DFT results

* tetragonal InAcLi2S4 [I-42m, No. 121]: DFT (r2SCAN) electron DOS effective mass 1.7 m0, N_c at 300 K 5.6e+19 cm^-3, ΔE to next CB 0.55 eV, hole effective mass m_p* 0.90 m0, m_dh* 0.98 m0, effective density of states for holes at T = 300 K 2.4e+19 cm^-3
* orthorhombic CuTa3 [Cmmm, No. 65]: DFT (r2SCAN) ε_2 at 0.5 eV excluding the intraband (Drude) term 77, ε_2 at 0.75 eV excluding the intraband (Drude) term 67, ε_2 at 1 eV excluding the intraband (Drude) term 59, ε_2 at 1.25 eV excluding the intraband (Drude) term 48, ε_2 at 1.5 eV excluding the intraband (Drude) term 29, ε_2 at 2 eV excluding the intraband (Drude) term 14
* hexagonal GaZr4C2Sb [P-6m2, No. 187]: DFT (r2SCAN) zz component of the Ga electric-field-gradient tensor in its principal axis system -17.4 ×10²¹ V/m², Ga quadrupolar asymmetry parameter η_Q 0.00, magnitude of C_Q(Ga) 71.9 MHz, highest-frequency Ga NQR line 35.9 MHz, zz component of the C electric-field-gradient tensor in its principal axis system 0.13 ×10²¹ V/m², C quadrupolar asymmetry parameter η_Q 0.00
* orthorhombic Be2ZnS3 [Fdd2, No. 43]: DFT (r2SCAN) m_e* along b 0.31 m0, electron mass parallel to the a-axis 0.34 m0, conduction-band effective mass along c 0.79 m0